First-principles data

1. stannite Cu2CdSiTe4 (I-42m), V substituting for Cd, 1 in 4: DFT-HSE06 (remark: doubtful: it includes the strain energy of another functional's geometry) substitution energy 0.4 eV
2. Ta2Zn3Al3 (Pmmm), In substituting for Zn (next to 4 Al, 4 Ta and 4 Zn), 1 in 12: r2SCAN+D3(BJ) substitution energy 1.1 eV
3. MoN (P63/mmc), Ga substituting for Mo (site 1 of 2), 1 in 16: r2SCAN+SOC (remark: doubtful: it includes the strain energy of another functional's geometry) substitution energy 2.1 eV
4. hexagonal lithium peroxide, Be_Li center (site 2 of 2), 1 out of 16: DFT-HSE06 substitution energy -1.1 eV
5. CGaHfTi (P-3m1), Ge_C center (next to 6 Ti), 1 out of 8: MS1 (remark: doubtful: it includes the strain energy of another functional's geometry) substitution energy 2.8 eV
6. Sc7Te (Cmcm), I substituting for Te, 1 in 4: PET-OMat-S (machine-learned potential) substitution energy 1.1 eV
7. Ga4PdSr2Zn3 (C222), Sn_Zn center (5-fold site), 1 out of 9: AM05 (remark: doubtful: it includes the strain energy of another functional's geometry) substitution energy -0.1 eV
8. Mo3Pd13 (Amm2), Ni substituting for Pd (site 1 of 7), 1 in 26: MACE-MPA-0 (machine-learned potential) substitution energy 0.3 eV
9. AlCu2InO4 (Imm2), Mg_Al center, 1 out of 4: DFT-PBEsol substitution energy 1.5 eV
10. BeMgP4Sn2 (I-4), Zn_Mg center, 1 out of 4: TPSS (remark: doubtful: it includes the strain energy of another functional's geometry) substitution energy 0.7 eV
11. As4Ca2MgPd3 (P-4m2), Au_Pd center (4-fold site), 1 out of 12: PET-OMat-S (machine-learned potential) substitution energy 0.5 eV
12. Ag5Al7 (Pm), Au_Ag center (site 4 of 5), 1 out of 10: AM05 (remark: doubtful: it includes the strain energy of another functional's geometry) substitution energy -0.6 eV